gas-phase reaction SiH2(NEt2)2 → SiH(NEt2) + HNEt2 by transition-state theory on CCSD(T)//PBE0-D3(BJ) (remark: not checked against measurements) → common logarithm of the unimolecular rate coefficient in the high-pressure limit (s⁻¹), 200 °C -18.3, common logarithm of the unimolecular rate coefficient in the high-pressure limit (s⁻¹), 300 °C -12.8, common logarithm of the unimolecular rate coefficient in the high-pressure limit (s⁻¹), 400 °C -8.9
gas-phase reaction BH2(SMe) → BH + MeSH by transition-state theory on ωB97M-V//PBE0-D3(BJ) (remark: not checked against measurements; the saddle lies below the separated products; the program warned about an electronic state) → common logarithm of the unimolecular rate coefficient in the high-pressure limit (s⁻¹), 200 °C -32.4, common logarithm of the unimolecular rate coefficient in the high-pressure limit (s⁻¹), 300 °C -24.4, common logarithm of the unimolecular rate coefficient in the high-pressure limit (s⁻¹), 400 °C -18.7
the gas-phase reaction MoO2HCl → MoO2 + HCl by transition-state theory on r2SCAN-D4//PBE0-D3(BJ) (remark: not checked against measurements; the saddle lies below the separated products; the products need a change of spin) → common logarithm of the unimolecular rate coefficient in the high-pressure limit (s⁻¹), 200 °C -17.6, common logarithm of the unimolecular rate coefficient in the high-pressure limit (s⁻¹), 300 °C -11.5, common logarithm of the unimolecular rate coefficient in the high-pressure limit (s⁻¹), 400 °C -7.2
gas-phase reaction SeHI → Se + HI by transition-state theory on PBE0-D3(BJ) (remark: not checked against measurements; the products need a change of spin) → common logarithm of the unimolecular rate coefficient in the high-pressure limit (s⁻¹), 200 °C -10.9, common logarithm of the unimolecular rate coefficient in the high-pressure limit (s⁻¹), 300 °C -6.7, common logarithm of the unimolecular rate coefficient in the high-pressure limit (s⁻¹), 400 °C -3.7
gas-phase reaction MoO2(NMe2)2 → MoO2H(NMe2) + MeN=CH2 by transition-state theory on ωB97M-V//PBE0-D3(BJ) (remark: not checked against measurements) → common logarithm of the unimolecular rate coefficient in the high-pressure limit (s⁻¹), 200 °C -9.3, common logarithm of the unimolecular rate coefficient in the high-pressure limit (s⁻¹), 300 °C -5.4, common logarithm of the unimolecular rate coefficient in the high-pressure limit (s⁻¹), 400 °C -2.6
gas-phase reaction TeH(NiPr2) → TeH(NHiPr) + propene by transition-state theory on r2SCAN-D4//PBE0-D3(BJ) (remark: not checked against measurements) → common logarithm of the unimolecular rate coefficient in the high-pressure limit (s⁻¹), 200 °C -12.6, common logarithm of the unimolecular rate coefficient in the high-pressure limit (s⁻¹), 300 °C -8.0, common logarithm of the unimolecular rate coefficient in the high-pressure limit (s⁻¹), 400 °C -4.7
the gas-phase reaction TaF4(OEt) → TaF4(OH) + C2H4 by transition-state theory on ωB97M-V//PBE0-D3(BJ) (remark: not checked against measurements) → common logarithm of the unimolecular rate coefficient in the high-pressure limit (s⁻¹), 200 °C -11.1, common logarithm of the unimolecular rate coefficient in the high-pressure limit (s⁻¹), 300 °C -6.8, common logarithm of the unimolecular rate coefficient in the high-pressure limit (s⁻¹), 400 °C -3.7
gas-phase reaction ZnMe(NHiPr) → ZnHMe + HN=CMe2 by transition-state theory on CCSD(T)//PBE0-D3(BJ) (remark: not checked against measurements) → common logarithm of the unimolecular rate coefficient in the high-pressure limit (s⁻¹), 200 °C -5.1, common logarithm of the unimolecular rate coefficient in the high-pressure limit (s⁻¹), 300 °C -2.0, common logarithm of the unimolecular rate coefficient in the high-pressure limit (s⁻¹), 400 °C 0.2
gas-phase reaction Li(NEtMe) → LiH + MeN=CHMe by transition-state theory on ωB97M-V//PBE0-D3(BJ) (remark: not checked against measurements; the saddle lies below the separated products) → common logarithm of the unimolecular rate coefficient in the high-pressure limit (s⁻¹), 200 °C 3.2, common logarithm of the unimolecular rate coefficient in the high-pressure limit (s⁻¹), 300 °C 5.7, common logarithm of the unimolecular rate coefficient in the high-pressure limit (s⁻¹), 400 °C 7.2
gas-phase reaction TaCl4(NEtMe) → TaCl4(NHMe) + C2H4 by transition-state theory on PBE0-D3(BJ) (remark: not checked against measurements) → common logarithm of the unimolecular rate coefficient in the high-pressure limit (s⁻¹), 200 °C -15.9, common logarithm of the unimolecular rate coefficient in the high-pressure limit (s⁻¹), 300 °C -10.6, common logarithm of the unimolecular rate coefficient in the high-pressure limit (s⁻¹), 400 °C -7.0
gas-phase reaction BiH2(nPr) → BiH + C3H8 by transition-state theory on CCSD(T)//PBE0-D3(BJ) (remark: not checked against measurements; the products need a change of spin) → common logarithm of the unimolecular rate coefficient in the high-pressure limit (s⁻¹), 200 °C -2.9, common logarithm of the unimolecular rate coefficient in the high-pressure limit (s⁻¹), 300 °C 0.0, common logarithm of the unimolecular rate coefficient in the high-pressure limit (s⁻¹), 400 °C 2.0
gas-phase reaction SiF3(OiPr) → SiHF3 + Me2CO by transition-state theory on PBE0-D3(BJ) (remark: not checked against measurements) → common logarithm of the unimolecular rate coefficient in the high-pressure limit (s⁻¹), 200 °C -17.9, common logarithm of the unimolecular rate coefficient in the high-pressure limit (s⁻¹), 300 °C -12.5, common logarithm of the unimolecular rate coefficient in the high-pressure limit (s⁻¹), 400 °C -8.7